When CeAgTeSe (R-3m) is calculated with r2SCAN+rVV10, the barycentre of the filled part of the Te 5s band referenced to the valence band edge Ev is -11.65 eV, the 5p orbital population per Te atom (occupied states) is 4.7, the barycentre of the filled part of the Te 5p band referenced to the valence band edge Ev is -3.10 eV, the 4p orbital population per Se atom (occupied states) is 4.5 and the barycentre of the filled part of the Se 4p band referenced to the valence band edge Ev is -2.87 eV.

When Na3GdI3Br3 (R3) is calculated with r2SCAN+rVV10, the barycentre of the filled part of the Br 4p band referenced to the valence band edge Ev is -2.03 eV.

We ran r2SCAN+rVV10 on NaPbSI (R3m) and found that its barycentre of the filled part of the I 5p band referenced to the valence band edge Ev is -1.85 eV.

When KIn3Br4 (P2/c) is calculated with r2SCAN+rVV10, the barycentre of the filled part of the Br 4p band referenced to the valence band edge Ev is -2.85 eV.

When KCuZrTeSe2 (Cmcm) is calculated with r2SCAN+rVV10, the barycentre of the filled part of the Te 5s band referenced to the valence band edge Ev is -11.85 eV, the 5p orbital population per Te atom (occupied states) is 4.7, the barycentre of the filled part of the Te 5p band referenced to the valence band edge Ev is -3.34 eV, the 4p orbital population per Se atom (occupied states) is 4.8 and the barycentre of the filled part of the Se 4p band referenced to the valence band edge Ev is -3.61 eV.

When Ba3InBi3 (P63/m) is calculated with r2SCAN+rVV10, the barycentre of the filled part of the Bi 6s band referenced to the valence band edge Ev is -9.90 eV, the 6p orbital population per Bi atom (occupied states) is 4.5 and the barycentre of the filled part of the Bi 6p band referenced to the valence band edge Ev is -1.15 eV.

When TlScTe2 (R-3m) is calculated with r2SCAN+rVV10, the barycentre of the filled part of the Te 5s band referenced to the valence band edge Ev is -11.72 eV, the 5p orbital population per Te atom (occupied states) is 4.6 and the barycentre of the filled part of the Te 5p band referenced to the valence band edge Ev is -3.20 eV.

When Ba4Si2Te5Se3 (P1) is calculated with r2SCAN+rVV10, the barycentre of the filled part of the Te 5p band referenced to the valence band edge Ev is -1.67 eV, the 4p orbital population per Se atom (occupied states) is 4.9 and the barycentre of the filled part of the Se 4p band referenced to the valence band edge Ev is -2.29 eV.

When CdInAsS (R3m) is calculated with r2SCAN+rVV10, the barycentre of the filled part of the As 4s band referenced to the valence band edge Ev is -10.40 eV, the 4p orbital population per As atom (occupied states) is 4.0, the barycentre of the filled part of the As 4p band referenced to the valence band edge Ev is -2.20 eV, the 3p orbital population per S atom (occupied states) is 5.0 and the barycentre of the filled part of the S 3p band referenced to the valence band edge Ev is -3.05 eV.

We ran r2SCAN+rVV10 on K2MnP2S6 (P21/c) and found that its barycentre of the filled part of the S 3p band referenced to the valence band edge Ev is -2.69 eV.

When AgAs3S5 (C2/m) is calculated with r2SCAN meta-GGA, the barycentre of the filled part of the S 3p band referenced to the valence band edge Ev is -3.31 eV.

When CsAg2Sc3Se6 (C2/m) is calculated with r2SCAN+rVV10, the barycentre of the filled part of the Se 4p band referenced to the valence band edge Ev is -2.38 eV.

We ran r2SCAN+rVV10 on HgGaCl4 (P-1) and found that its barycentre of the filled part of the Cl 3p band referenced to the valence band edge Ev is -2.00 eV.

When AgBi2SbS5 (Cmc21) is calculated with r2SCAN+rVV10, the barycentre of the filled part of the Sb 5s band referenced to the valence band edge Ev is -8.52 eV, the 5p orbital population per Sb atom (occupied states) is 2.4, the 3p orbital population per S atom (occupied states) is 4.7 and the barycentre of the filled part of the S 3p band referenced to the valence band edge Ev is -2.98 eV.

We ran r2SCAN+U+rVV10 on CaInVCl6 (P312) and found that its barycentre of the filled part of the Cl 3p band referenced to the valence band edge Ev is -3.09 eV.

We ran r2SCAN+rVV10 on NaTl2CuTe2 (Ibam) and found that its barycentre of the filled part of the Te 5s band referenced to the valence band edge Ev is -10.84 eV, its 5p orbital population per Te atom (occupied states) is 4.6 and its barycentre of the filled part of the Te 5p band referenced to the valence band edge Ev is -2.20 eV.

When Na2TlRhCl6 (R3) is calculated with r2SCAN+rVV10, the barycentre of the filled part of the Cl 3p band referenced to the valence band edge Ev is -2.58 eV.

When RbCdPuS3 (P21/m) is calculated with r2SCAN+rVV10, the barycentre of the filled part of the Pu 5f band referenced to the valence band edge Ev is -0.84 eV, the 3p orbital population per S atom (occupied states) is 4.8 and the barycentre of the filled part of the S 3p band referenced to the valence band edge Ev is -3.04 eV.

We ran r2SCAN+rVV10 on SrCaCe2As4 (P2/m) and found that its barycentre of the filled part of the As 4p band referenced to the valence band edge Ev is -1.23 eV.

When UHBr2 (P63/mmc) is calculated with r2SCAN+rVV10, the barycentre of the filled part of the Br 4p band referenced to the valence band edge Ev is -4.60 eV.

We ran r2SCAN+rVV10 on NaAgPbCl4 (Imma) and found that its barycentre of the filled part of the Cl 3p band referenced to the valence band edge Ev is -2.34 eV.

We ran r2SCAN+rVV10 on RbHgPaCl6 (P-31c) and found that its barycentre of the filled part of the Pa 5f band referenced to the valence band edge Ev is -2.92 eV, its 3p orbital population per Cl atom (occupied states) is 5.3 and its barycentre of the filled part of the Cl 3p band referenced to the valence band edge Ev is -3.17 eV.

When Ag5BiSe4 (Immm) is calculated with r2SCAN meta-GGA, the barycentre of the filled part of the Se 4p band referenced to the valence band edge Ev is -3.25 eV.

We ran r2SCAN+U on Ba2NpI8 (C2/m) and found that its barycentre of the filled part of the I 5p band referenced to the valence band edge Ev is -1.22 eV.